First-principles data

## 5-cation-layer free-standing R3 HfO2(111) slab, indexed on a 5.1 × 5.1 × 5.1 Å cell, with 4 H2O taken up on each face per 44 Å² cell, faces named by its polarization as cut
r2SCAN+rVV10 results
remark: not checked against measurements; the film left that phase as it relaxed, and what it became depends on the search
d_avg(OH–cation) for 2-fold coordination at the positive polar surface: 2.17 angstrom
average Bader charge q_B of OH bridging 2 cations on the positively polarised face: -0.69 e
mean Bader charge of H2O bound to no cations (at the polarization's positive face): -0.01 e
d_avg(H2O–cation) for 1-coordinate H2O at the positive polar surface: 2.32 angstrom
mean q_Bader of H2O bound to 1 cation (P+ surface): 0.01 e

## free-standing (101) slab of tetragonal (P42/nmc) Hf0.5Zr0.5O2 with 5 cation layers, indexed on a 3.6 × 3.6 × 5.2 Å cell, Hf and Zr in alternate planes, with 3 H2O taken up on each face per 45 Å² cell
r2SCAN+rVV10 results
remark: not checked against measurements; it may have no barrier to the lower form; sensitive to the arrangement of H; only metastable
mean bond length of OH with 2 nearest-neighbour cations at the face of lower vacuum energy: 2.21 angstrom
average partial charge (Bader) on OH attached to 2 cations on the face where the vacuum level is lower: -0.71 e
avg. bond length of H2O bound to 1 cation (lower-E_vac face): 2.51 angstrom
average H2O Bader charge on the termination with the lower vacuum level (species bound to 1 cation): -0.01 e